DFT results

formula  space group  theory  bulk elastic modulus [GPa]
Fe3Co4Si  I-4m2  DFT (r2SCAN)  193